HSEsol run on 2H-cuprous aluminate (P6_3/mmc) finished: computed E_g = 3.50 eV